Simulation summary

Q: What does r²SCAN give for tetragonal W3Pd2MgBa6O18 (I4/mmm)?
A: The K0 is 128 GPa.

Task: estimate the r²SCAN result for tetragonal Zr2HfGeO8 (I-42m).
Answer: K0 224 GPa

Q: What does r²SCAN give for monoclinic AlScO3 (C2/m)?
A: The K0 is 170 GPa.
In the lab, AlScO3 (orthorhombic perovskite, Pnma) shows a bulk modulus of 218 GPa (298 K).

Q: What does r²SCAN give for L12 Al3V (Pm-3m)?
A: The K0 is 103 GPa.

Q: What does r²SCAN give for hexagonal Nb6Na2C3O6 (P63/mcm)?
A: The K0 is 134 GPa.

Q: What does r2SCAN+D4 give for rhombohedral Bi17Se4 (R-3m)?
A: The K0 is 32 GPa.

Q: What does r²SCAN give for tetragonal RhLaC2 (P41)?
A: The K0 is 150 GPa.

Task: estimate the r²SCAN result for orthorhombic ZnPtIr2Ti2 (Cmmm).
Answer: K0 228 GPa